DFT results

[r2SCAN+DMFT at 600 K] ZnNi₂O₄ (No. 88): magnetic ions' share of the states at the poorer edge of that gap = 56 %
[r2SCAN+DMFT at 600 K] wolframite-type MnMoO₄ (No. 13): magnetic ions' share of the states at the poorer edge of that gap = 1 %
[r2SCAN+DMFT at 600 K] Ba3Ru2O7 (I4/mmm): magnetic ions' share of the states at the poorer edge of that gap = 0.00 %
[PBEsol+DMFT at 600 K] wurtzite CoO (P63mc): magnetic ions' share of the states at the poorer edge of that gap = 0.00 %